DFT results

Formula & Space group & Case & Theory & Result \\
\hline
SrCaZn$_3$Se$_5$ & P2$_1$3, #198 & - & r2SCAN+rVV10 & calculated least direct gap 2.18 eV \\
In4NaK2RbO8 (10-116) surface & R-3m & - & the study of adsorption in HSE06+D4 (starting from r2SCAN's structures) & adsorption energy of CO by HSE06+D4 -0.94 eV \\
Sm3Ni3Sb4 & I-43d & (100) surface, no spin & r²SCAN & surface energy 1.1 J/m2 \\
Ba$_2$HfTaO$_6$ (110) & Fm$\bar{3}$m, #225 & - & r²SCAN & surface energy 1.5 J/m2 \\
Pb$_{16}$HgZr$_{15}$O$_{48}$ & R3, #146 & - & HSE & calculated band gap with spin-orbit coupling 2.37 eV; density 8.10 g/cm³; energy above competing phases 74 meV/atom \\
BeSi$_{12}$N$_{16}$ & P1, #1 & - & r²SCAN & calculated least direct gap 3.72 eV \\
Ba16CuAl6NbSb8S40 & P1 & - & HSEsol & net magnetic moment 0.0 μB/atom \\
BaBr2F8 & I-4 & - & r²SCAN & electronic permittivity by r2SCAN 2.53 \\
Ba$_2$Ag$_2$NiO$_2$Se$_2$ & I4/mmm, #139 & - & r²SCAN & formation energy -1.5 eV/atom \\
Ba$_4$PtSe$_3$ & I4/mmm, #139 & - & r2SCAN+rVV10 & density 5.81 g/cm³; energy above competing phases 52 meV/atom; cohesive energy 4.85 eV/atom \\
Ti$_4$AuGa$_2$Al$_9$ (112) & I4/mmm, #139 & - & r²SCAN & surface energy 1.6 J/m2 \\
Ba$_2$Ir$_3$O$_{10}$ & C2/m, #12 & V$_{O}^{0}$ & r²SCAN & change of the net moment by a vacancy 0.39 μB \\